Simulation summary

Task: estimate the r²SCAN result for silver replacing copper (13-fold site) in TaCu3 (No. 123) (1 of 24 replaced).
Answer: electronic density of states near the Fermi level (within about 0.4 eV) 0.570 states/eV per atom

Q: What does r²SCAN+D3(BJ) give for tantalum replacing molybdenum (next to 3 S and 3 Se) in WMo2S3Se3 (No. 156) (1 of 8 replaced)?
A: The substitution energy E_sub is -0.59 eV.

Task: estimate the GGA-PBEsol result for Ga8N2AsP3Sb2 (C2).
Answer: formation enthalpy -0.25 eV atom⁻¹

Task: estimate the WC result for cadmium replacing molybdenum in majindeite (Mg2Mo3O8) (1 of 6 replaced) (remark: doubtful: it includes the strain energy of another functional's geometry).
Answer: substitution energy E_sub 3.59 eV